DFT results

Ni7Al (#225)
functional: SevenNet-0 (machine-learned potential)
bulk modulus: 193 GPa

SrZrTeO6 (#149)
functional: DFT-PBEsol
bulk modulus: 92 GPa

cubic Laves phase TaCr2
functional: PET-OMat-S (machine-learned potential)
bulk modulus: 239 GPa

Fe3CoPt2 (#12)
functional: EAM (force field)
bulk modulus: 184 GPa

Co3FeNi4 (Cm)
functional: PET-OMat-S (machine-learned potential)
bulk modulus: 173 GPa

In2Al3AsSb4 (#160)
functional: PET-OMat-S (machine-learned potential)
bulk modulus: 45 GPa

Ga4GeSb2Se (#121)
functional: PET-MAD-S 1.6 (machine-learned potential)
bulk modulus: 52 GPa

CsZnInCl6 (#149)
functional: DFT-r2SCAN
bulk modulus: 20 GPa

PtCuAl6 (P4/mmm)
functional: EAM (force field)
bulk modulus: 97 GPa

BaSrPCl (R3m)
functional: DFT-PBEsol
bulk modulus: 32 GPa

Hf2ZrCrN4 (#47)
functional: DFT-HSE06
bulk modulus: 250 GPa

Ni5Ag3 (Pmm2)
functional: MACE-MPA-0 (machine-learned potential)
bulk modulus: 126 GPa